With scalar-relativistic ωB97M-V, we obtain for an isolated N⁰–Al⁰ atom pair (lowest-lying state found, measured from the free-atom dissociation limit) (remark: not checked against measurements) an interaction energy at a separation of 1.3 Å of 2.489 eV, an interaction energy at a separation of 1.4 Å of 0.141 eV and an interaction energy at a separation of 1.5 Å of -1.261 eV.
Calculations on an isolated Rb⁰–Os⁰ atom pair (lowest-lying state found, measured from the free-atom dissociation limit) with scalar-relativistic LDA (remark: not checked against measurements) yield an interaction energy at a separation of 0.8 Å of 589.1 eV, an interaction energy at a separation of 0.9 Å of 361.4 eV and an interaction energy at a separation of 1 Å of 224.2 eV.
Calculations on an isolated pair of neutral Mg and Lu atoms (lowest electronic state found, relative to the separate atoms) with scalar-relativistic ωB97M-V (remark: not checked against measurements) yield an interaction energy at a separation of 0.6 Å of 673.8 eV, an interaction energy at a separation of 0.7 Å of 390.1 eV, an interaction energy at a separation of 0.8 Å of 240.9 eV, an interaction energy at a separation of 0.9 Å of 157.4 eV, an interaction energy at a separation of 1 Å of 105.9 eV and an interaction energy at a separation of 1.1 Å of 72.29 eV.
With scalar-relativistic LDA, we obtain for an isolated Ni⁰–Ge⁰ atom pair (lowest-lying state found, measured from the free-atom dissociation limit) (remark: not checked against measurements) an interaction energy at a separation of 1.2 Å of 31.18 eV, an interaction energy at a separation of 1.3 Å of 17.12 eV, an interaction energy at a separation of 1.4 Å of 8.367 eV, an interaction energy at a separation of 1.5 Å of 2.911 eV, an interaction energy at a separation of 1.6 Å of -0.469 eV and an interaction energy at a separation of 1.8 Å of -3.690 eV.
Calculations on an isolated pair of neutral Pt and Hg atoms (lowest electronic state found, relative to the separate atoms) with scalar-relativistic LDA (remark: not checked against measurements) yield an interaction energy at a separation of 1 Å of 357.4 eV and an interaction energy at a separation of 1.1 Å of 228.2 eV.
With scalar-relativistic Hartree-Fock, we obtain for an isolated Be⁰–Au⁰ atom pair (lowest-lying state found, measured from the free-atom dissociation limit) (remark: not checked against measurements) an interaction energy at a separation of 1 Å of 42.00 eV, an interaction energy at a separation of 1.1 Å of 26.15 eV, an interaction energy at a separation of 1.2 Å of 16.28 eV, an interaction energy at a separation of 1.3 Å of 9.992 eV, an interaction energy at a separation of 1.4 Å of 5.899 eV and an interaction energy at a separation of 1.5 Å of 3.204 eV.
With scalar-relativistic ωB97M-V, we obtain for an isolated Se⁰–Cs⁰ atom pair (lowest-lying state found, measured from the free-atom dissociation limit) (remark: not checked against measurements) an interaction energy at a separation of 2.2 Å of 0.567 eV, an interaction energy at a separation of 2.4 Å of -1.215 eV and an interaction energy at a separation of 2.6 Å of -2.108 eV.
With scalar-relativistic CCSD(T), we obtain for an isolated Mn⁰–Ta⁰ atom pair (lowest-lying state found, measured from the free-atom dissociation limit) (remark: not checked against measurements) an interaction energy at a separation of 0.4 Å of 4516.1 eV, an interaction energy at a separation of 0.45 Å of 3132.8 eV, an interaction energy at a separation of 0.5 Å of 2233.6 eV, an interaction energy at a separation of 0.6 Å of 1201.9 eV, an interaction energy at a separation of 0.7 Å of 660.6 eV and an interaction energy at a separation of 0.8 Å of 364.6 eV.
Calculations on an isolated Pd⁰–Pt⁰ atom pair (lowest-lying state found, measured from the free-atom dissociation limit) with scalar-relativistic ωB97M-V (remark: not checked against measurements; lacks spin-orbit coupling, which matters here) yield an interaction energy at a separation of 1.8 Å of 5.012 eV, an interaction energy at a separation of 2 Å of 0.546 eV and an interaction energy at a separation of 2.2 Å of -0.915 eV.
Calculations on an isolated Na⁰–Te⁰ atom pair (lowest-lying state found, measured from the free-atom dissociation limit) with scalar-relativistic LDA (remark: not checked against measurements) yield an interaction energy at a separation of 0.7 Å of 391.5 eV, an interaction energy at a separation of 0.8 Å of 246.6 eV, an interaction energy at a separation of 0.9 Å of 153.2 eV, an interaction energy at a separation of 1 Å of 95.77 eV, an interaction energy at a separation of 1.1 Å of 61.06 eV and an interaction energy at a separation of 1.2 Å of 39.86 eV.
With scalar-relativistic Hartree-Fock, we obtain for an isolated pair of neutral Na and Se atoms (lowest electronic state found, relative to the separate atoms) (remark: not checked against measurements) an interaction energy at a separation of 1.1 Å of 41.17 eV, an interaction energy at a separation of 1.2 Å of 28.39 eV, an interaction energy at a separation of 1.3 Å of 20.09 eV, an interaction energy at a separation of 1.4 Å of 14.31 eV, an interaction energy at a separation of 1.5 Å of 10.07 eV and an interaction energy at a separation of 1.6 Å of 6.889 eV.
Calculations on an isolated K⁰–Co⁰ atom pair (lowest-lying state found, measured from the free-atom dissociation limit) with scalar-relativistic Hartree-Fock (remark: not checked against measurements) yield an interaction energy at a separation of 1.8 Å of 5.898 eV, an interaction energy at a separation of 2 Å of 4.156 eV, an interaction energy at a separation of 2.2 Å of 3.156 eV and an interaction energy at a separation of 2.4 Å of 2.120 eV.
With scalar-relativistic LDA, we obtain for an isolated Pd⁰–In⁰ atom pair (lowest-lying state found, measured from the free-atom dissociation limit) (remark: not checked against measurements) an interaction energy at a separation of 1.4 Å of 41.75 eV, an interaction energy at a separation of 1.5 Å of 25.39 eV, an interaction energy at a separation of 1.6 Å of 14.77 eV, an interaction energy at a separation of 1.8 Å of 3.457 eV, an interaction energy at a separation of 2 Å of -1.119 eV and an interaction energy at a separation of 2.2 Å of -2.770 eV.
Calculations on an isolated pair of neutral Cu and Zr atoms (lowest electronic state found, relative to the separate atoms) with scalar-relativistic Hartree-Fock (remark: not checked against measurements) yield an interaction energy at a separation of 0.25 Å of 11721.8 eV, an interaction energy at a separation of 0.3 Å of 7534.0 eV, an interaction energy at a separation of 0.35 Å of 5045.2 eV, an interaction energy at a separation of 0.4 Å of 3521.8 eV, an interaction energy at a separation of 0.45 Å of 2506.1 eV and an interaction energy at a separation of 0.5 Å of 1830.4 eV.
With scalar-relativistic Hartree-Fock, we obtain for an isolated S⁰–Se⁰ atom pair (lowest-lying state found, measured from the free-atom dissociation limit) (remark: not checked against measurements) an interaction energy at a separation of 0.5 Å of 1095.5 eV, an interaction energy at a separation of 0.6 Å of 605.4 eV, an interaction energy at a separation of 0.7 Å of 356.7 eV, an interaction energy at a separation of 0.8 Å of 225.2 eV, an interaction energy at a separation of 0.9 Å of 148.5 eV and an interaction energy at a separation of 1 Å of 99.21 eV.
With scalar-relativistic MP2, we obtain for an isolated Zn⁰–Bi⁰ atom pair (lowest-lying state found, measured from the free-atom dissociation limit) (remark: not checked against measurements) an interaction energy at a separation of 0.8 Å of 547.3 eV, an interaction energy at a separation of 0.9 Å of 338.1 eV and an interaction energy at a separation of 1 Å of 210.2 eV.
Calculations on an isolated pair of neutral Li and Ti atoms (lowest electronic state found, relative to the separate atoms) with scalar-relativistic CCSD(T) (remark: not checked against measurements) yield an interaction energy at a separation of 1.3 Å of 5.808 eV, an interaction energy at a separation of 1.4 Å of 4.216 eV, an interaction energy at a separation of 1.5 Å of 3.106 eV, an interaction energy at a separation of 1.6 Å of 2.312 eV, an interaction energy at a separation of 1.8 Å of 1.204 eV and an interaction energy at a separation of 2 Å of 0.474 eV.
With scalar-relativistic PBE0, we obtain for an isolated pair of neutral Cl and Zn atoms (lowest electronic state found, relative to the separate atoms) (remark: not checked against measurements) an interaction energy at a separation of 1.1 Å of 45.39 eV, an interaction energy at a separation of 1.2 Å of 28.88 eV, an interaction energy at a separation of 1.3 Å of 17.75 eV, an interaction energy at a separation of 1.4 Å of 10.30 eV, an interaction energy at a separation of 1.5 Å of 5.380 eV and an interaction energy at a separation of 1.6 Å of 2.194 eV.
With scalar-relativistic ωB97M-V, we obtain for an isolated O⁰–Fe⁰ atom pair (lowest-lying state found, measured from the free-atom dissociation limit) (remark: not checked against measurements) an interaction energy at a separation of 0.125 Å of 10139.5 eV, an interaction energy at a separation of 0.15 Å of 7351.5 eV, an interaction energy at a separation of 0.2 Å of 4180.3 eV, an interaction energy at a separation of 0.25 Å of 2581.0 eV, an interaction energy at a separation of 0.3 Å of 1708.7 eV and an interaction energy at a separation of 0.35 Å of 1191.3 eV.
Calculations on an isolated pair of neutral Mg and K atoms (lowest electronic state found, relative to the separate atoms) with scalar-relativistic r2SCAN (remark: not checked against measurements) yield an interaction energy at a separation of 2.6 Å of 0.987 eV, an interaction energy at a separation of 2.8 Å of 0.514 eV, an interaction energy at a separation of 3 Å of 0.199 eV, an interaction energy at a separation of 3.25 Å of -0.035 eV and an interaction energy at a separation of 3.5 Å of -0.151 eV.
With scalar-relativistic Hartree-Fock, we obtain for an isolated Se⁰–Ag⁰ atom pair (lowest-lying state found, measured from the free-atom dissociation limit) (remark: not checked against measurements) an interaction energy at a separation of 0.7 Å of 767.5 eV, an interaction energy at a separation of 0.8 Å of 475.6 eV, an interaction energy at a separation of 0.9 Å of 295.6 eV, an interaction energy at a separation of 1 Å of 181.7 eV, an interaction energy at a separation of 1.1 Å of 112.7 eV and an interaction energy at a separation of 1.2 Å of 71.21 eV.
With scalar-relativistic PBE0, we obtain for an isolated pair of neutral S and Ge atoms (lowest electronic state found, relative to the separate atoms) (remark: not checked against measurements) an interaction energy at a separation of 1.8 Å of -4.759 eV.
Calculations on an isolated pair of neutral H and Na atoms (lowest electronic state found, relative to the separate atoms) with scalar-relativistic LDA (remark: not checked against measurements) yield an interaction energy at a separation of 0.6 Å of 20.28 eV, an interaction energy at a separation of 0.7 Å of 13.45 eV, an interaction energy at a separation of 0.8 Å of 9.016 eV, an interaction energy at a separation of 0.9 Å of 5.823 eV, an interaction energy at a separation of 1 Å of 3.443 eV and an interaction energy at a separation of 1.1 Å of 1.674 eV.
Calculations on an isolated pair of neutral H and He atoms (lowest electronic state found, relative to the separate atoms) with scalar-relativistic ωB97M-V (remark: not checked against measurements) yield an interaction energy at a separation of 0.9 Å of 2.582 eV, an interaction energy at a separation of 1 Å of 1.971 eV, an interaction energy at a separation of 1.1 Å of 1.507 eV, an interaction energy at a separation of 1.2 Å of 1.152 eV, an interaction energy at a separation of 1.3 Å of 0.881 eV and an interaction energy at a separation of 1.4 Å of 0.674 eV.
With scalar-relativistic r2SCAN, we obtain for an isolated Sr⁰–Hf⁰ atom pair (lowest-lying state found, measured from the free-atom dissociation limit) (remark: not checked against measurements) an interaction energy at a separation of 0.35 Å of 9277.3 eV, an interaction energy at a separation of 0.4 Å of 6349.1 eV, an interaction energy at a separation of 0.45 Å of 4478.1 eV, an interaction energy at a separation of 0.5 Å of 3200.7 eV, an interaction energy at a separation of 0.6 Å of 1671.7 eV and an interaction energy at a separation of 0.7 Å of 942.6 eV.
Calculations on an isolated Kr⁰–Cd⁰ atom pair (lowest-lying state found, measured from the free-atom dissociation limit) with scalar-relativistic LDA (remark: not checked against measurements) yield an interaction energy at a separation of 1.3 Å of 57.08 eV, an interaction energy at a separation of 1.4 Å of 38.82 eV, an interaction energy at a separation of 1.5 Å of 26.61 eV, an interaction energy at a separation of 1.6 Å of 18.35 eV, an interaction energy at a separation of 1.8 Å of 8.890 eV and an interaction energy at a separation of 2 Å of 4.414 eV.
With scalar-relativistic CCSD(T), we obtain for an isolated pair of neutral Mg and Sn atoms (lowest electronic state found, relative to the separate atoms) (remark: not checked against measurements) an interaction energy at a separation of 1.2 Å of 45.30 eV, an interaction energy at a separation of 1.3 Å of 31.08 eV, an interaction energy at a separation of 1.4 Å of 21.73 eV, an interaction energy at a separation of 1.5 Å of 15.38 eV, an interaction energy at a separation of 1.6 Å of 10.89 eV and an interaction energy at a separation of 1.8 Å of 5.216 eV.
With scalar-relativistic ωB97M-V, we obtain for an isolated Ti⁰–Ir⁰ atom pair (lowest-lying state found, measured from the free-atom dissociation limit) (remark: not checked against measurements; lacks spin-orbit coupling, which matters here) an interaction energy at a separation of 1 Å of 132.8 eV, an interaction energy at a separation of 1.1 Å of 78.20 eV, an interaction energy at a separation of 1.2 Å of 44.98 eV, an interaction energy at a separation of 1.3 Å of 24.60 eV, an interaction energy at a separation of 1.4 Å of 12.15 eV and an interaction energy at a separation of 1.5 Å of 4.786 eV.
Calculations on an isolated pair of neutral Se and I atoms (lowest electronic state found, relative to the separate atoms) with scalar-relativistic Hartree-Fock (remark: not checked against measurements) yield an interaction energy at a separation of 0.3 Å of 10612.0 eV, an interaction energy at a separation of 0.35 Å of 7228.7 eV, an interaction energy at a separation of 0.4 Å of 5058.3 eV, an interaction energy at a separation of 0.45 Å of 3566.4 eV, an interaction energy at a separation of 0.5 Å of 2598.9 eV and an interaction energy at a separation of 0.6 Å of 1487.0 eV.
Calculations on an isolated pair of neutral S and Ba atoms (lowest electronic state found, relative to the separate atoms) with scalar-relativistic CCSD(T) (remark: not checked against measurements) yield an interaction energy at a separation of 0.9 Å of 247.3 eV, an interaction energy at a separation of 1 Å of 170.0 eV, an interaction energy at a separation of 1.1 Å of 117.3 eV, an interaction energy at a separation of 1.2 Å of 80.19 eV, an interaction energy at a separation of 1.3 Å of 53.68 eV and an interaction energy at a separation of 1.4 Å of 35.25 eV.
Calculations on an isolated Ne⁰–Ru⁰ atom pair (lowest-lying state found, measured from the free-atom dissociation limit) with scalar-relativistic MP2 (remark: not checked against measurements) yield an interaction energy at a separation of 0.6 Å of 476.3 eV, an interaction energy at a separation of 0.7 Å of 273.0 eV, an interaction energy at a separation of 0.8 Å of 167.3 eV, an interaction energy at a separation of 0.9 Å of 106.6 eV, an interaction energy at a separation of 1 Å of 68.91 eV and an interaction energy at a separation of 1.1 Å of 44.50 eV.
With scalar-relativistic LDA, we obtain for an isolated Hf⁰–Bi⁰ atom pair (lowest-lying state found, measured from the free-atom dissociation limit) (remark: not checked against measurements; lacks spin-orbit coupling, which matters here) an interaction energy at a separation of 2 Å of 1.558 eV, an interaction energy at a separation of 2.2 Å of -2.201 eV and an interaction energy at a separation of 2.4 Å of -3.607 eV.